DFT results

The reaction O-H* + POCl3 → O-POCl2* + HCl (first ligand exchange) on (101)-oriented alpha-cristobalite SiO₂ with a silanol number of 4.9 OH/nm2 (all single silanols) (lateral cell size 1.63 nm²) was studied in HSE06-D3(BJ)//r²SCAN+rVV10 with a ωB97M-V cluster correction (remark: not checked against measurements), where its reactant adsorption energy (negative if bound) equals -0.74 eV, its overall reaction energy ΔE (isolated reactants → isolated products) equals -1.06 eV, its relative energy of the adsorbed product state before desorption (separated reactants = 0) equals -1.42 eV and its desorption energy E_des of the gaseous product equals 0.35 eV.

Within DD-PBE0 on HSE06 geometries, the complex formed by a substitutional Si impurity at the Hf site and a substitutional Mg impurity at the Hf site (Si_Hf–Mg_Hf) in orthorhombic HfO₂ (space group Pca2₁) (charge -3, spin 1/2, about C1 symmetry, nucleus: O with 1 Si at 1.67 Å, 1 Mg at 2.11 Å and 1 Hf at 2.14 Å, 1.67 Å from the atom with the most spin) (remark: the electron may be partly the host's own) is found to have a ¹⁷O isotropic hyperfine coupling constant of -42.7 MHz, an anisotropic ¹⁷O hyperfine coupling constant b (A∥ = a + 2b) of -10.0 MHz and a Voronoi atomic spin population ρ of 0.057 electrons.